First-principles data

PBEsol+D3(BJ) predicts that SnSi7C8 (F-43m) (remark: doubtful: it includes the strain energy of another functional's geometry) has a formation energy per atom of -0.10 eV/atom.
BEEF-vdW gives Rb4MgP2 (R-3m) a formation energy per atom of -0.34 eV/atom.
r²SCAN gives Ag7Si (Fm-3m, no. 225) a formation energy per atom of 0.11 eV/atom.
HSE06 predicts that KScMnCl6 (P312, no. 149) has a formation energy per atom of -2.08 eV/atom.
PET-OMat-S (machine-learned potential) gives SrCaNI (P-6m2, no. 187) a formation energy per atom of -1.20 eV/atom.
HSE06 gives YAgS2 (C2/m, no. 12) a formation energy per atom of -1.55 eV/atom.
HSE06 gives VTaO4 (F222, no. 22) (remark: not the ground state) a formation energy per atom of -2.86 eV/atom.
MACE-MPA-0 (machine-learned potential) gives NbS (P-6m2) a formation energy per atom of -1.00 eV/atom.